DFT results

DFT-r2SCAN predicts that BaMgAu2Zn [I-4m2] has a volume of 23.9 Å³/atom.

SevenNet-l3i5 (machine-learned potential) gives YbFe₂Ge₂ [I4/mmm] a volume of 16.2 Å³/atom.

WC predicts that Te replacing S (Te_S) in a sheet of InGeS₃ (doped with 16.7% tellurium) (remark: doubtful) has a valence band maximum below the vacuum level of 5.98 eV.

DFT-r2SCAN predicts that the (110) surface plane of Zr₃Ag₅ [P4/mmm] (9.4 Å thick film) has a surface energy σ of 1.33 J/m².

PET-OMat-S+D3(BJ) (machine-learned potential) predicts that P replacing S (P_S) (site 4 of 6) in ZrSn₄S₆Se₄ [P3m1] (1 in every 18 substituted) has a substitution energy E_sub of 1.94 eV.

DFT (LDA) predicts that the (101̄0) surface plane of CsVMo₂O₈ [P3̄m1] (9.8 Å thick film) has a magnetization M of 0.17 μB/atom.

DFT (LDA) predicts that the (110) surface plane of Cs₂TlMnCl₆ [Fm3̄m] (7.5 Å thick film) has a maximum local spin moment of 3.695 μ_B.

DFT-PBEsol predicts that Au substituting for Pt (10-fold site) in Pt3Si [Pnma] (4.17% Au) has a density of states N(E) averaged over approximately EF ± 0.4 eV of 0.290 states/eV per atom.

DFT-r2SCAN predicts that the (010) surface plane of MgCdZnTe₃ [Imm2] (8.9 Å thick film) has a surface energy σ of 0.31 J/m².

DFT-r2SCAN gives a neutral Al vacancy in GaAlNAs [P2221] (32-atom cell) a density of states N(E) averaged over approximately EF ± 0.4 eV of 0.177 states/eV per atom.

DFT-PBEsol predicts that Ga replacing Si (Ga_Si) in SiO₂ [Pnnm] (1 in every 16 substituted) has a M_tot per cell of 1 μ_B and a maximum local spin moment of 0.162 μ_B.

DFT (LDA) gives the (110) surface plane of MnFe₂CoPt₂ [P4mm] (5.6 Å thick film) a workfunction of 5.01 eV.

DFT-HSE06 gives Si replacing Ga (Si_Ga) in BaSrPd₂Ga₂ [P3̄m1] (1 in every 8 substituted) a density of states N(E) averaged over approximately EF ± 0.4 eV of 0.607 states/eV per atom.

DFT-HSE06 predicts that the (010) surface plane of CdSiPAs [Cc] (4.1 Å thick film) has a surface energy σ of 0.55 J/m².

DFT-r2SCAN gives O replacing N (O_N) in Sc₄N₂Se₃ [C2/m] (1 in every 6 substituted) a unit-cell parameter a of 12.55 Å, a b of 3.666 Å, a lattice parameter c of 9.540 Å, a ⟨dNN⟩ (dopant site, 4-fold coordination) of 2.166 Å and a volume change per atom of -0.909 %.

DFT-PBEsol predicts that a neutral Co vacancy in Fe4CoPd2Ni [P4/mmm] (32-atom cell) has a mean radial displacement of the defect's first coordination shell (positive outward) of -0.004 Å and a maximum change in position of a host atom of 0.085 Å.

DFT-HSE06 gives the (110) surface of Ti4CoZn3 [P4/mmm] (4.3 Å film) a magnetization M of 0.50 μB/atom.

DFT-PBEsol predicts that Mg₄ZnIn₅ [P1̄] has a B0 of 46 GPa.

DFT-r2SCAN gives Ag₂In₂STe₃ [C2] a B0 of 44 GPa.

rMS-RPBEl gives the (110) surface plane of SrTl [Pm3̄m] (17.0 Å thick film) a density of states N(E) averaged over approximately EF ± 0.2 eV of 0.676 states/eV per atom.

DFT-r2SCAN gives the (001) surface of Sc5TiIn6 [Immm] (13.3 Å film) a density of states N(E) averaged over approximately EF ± 0.2 eV of 0.606 states/eV per atom, a spin polarisation in the vicinity of the Fermi level of 23.62 % and a maximum local spin moment of 1.454 μ_B.

BLYP predicts that the (110) surface plane of MgHfZrZn [P4mm] (10.9 Å thick film) has a calculated band gap of 0.00 eV.

PBEsol+SOC gives Mo replacing In (Mo_In) in InSiTe₃ [P3̄1m] (1 in every 6 substituted) a M_tot per cell of 2.975 μ_B, a maximum local spin moment of 2.110 μ_B and a magnitude of the largest atomic orbital magnetic moment of 0.002 μ_B.

DFT-PBEsol predicts that N replacing O (N_O) (3-fold site) in Sr₂Ta₂O₇ [C2/m] (1 in every 21 substituted) has a M_tot per cell of 1 μ_B and a maximum local spin moment of 0.610 μ_B.

DFT-HSE06 predicts that a (11-20) film of CaNbB₄ (~8 Å thick, outermost Ca replaced by Ba) has a workfunction of 2.57 eV.

optB88-vdW predicts that P replacing C (P_C) (next to 6 Zr) in Hf₃Zr₃C₂N₄ [P3m1] (1 in every 6 substituted) (remark: doubtful: it includes the strain energy of another functional's geometry) has a substitution energy E_sub of 1.24 eV.

DFT-PBEsol predicts that Sr substituting for La (site 3 of 5) in La12In3Al [P4/mmm] (1 in 24) has a density of states N(E) averaged over approximately EF ± 0.4 eV of 1.191 states/eV per atom.

WC gives the neutral I vacancy (V_I) (2-fold site) in Zr₆CI₁₂ [R3̄] (38-atom supercell) (remark: doubtful) a calculated max. energy gap near EF of 0.819 eV.

r2SCAN+rVV10 predicts that Fe₇Co₂ [P3̄m1] has a magnetization M of 2.45 μB/atom.

HSE06+D3 predicts that a sheet of GeRhTe₃ [R3̄] (1-layer slab) has a cleavage energy Ecl of 0.26 J/m².

DFT-r2SCAN predicts that Cd replacing Au (Cd_Au) in Sc₃NiAu₂ [P4/mmm] (1 in every 8 substituted) (remark: doubtful) has a substitution energy E_sub of 1.16 eV.

DFT-HSE06 predicts that the (100) surface of K2HOCl [P21/m] (12.1 Å film) has a surface energy σ of 0.19 J/m².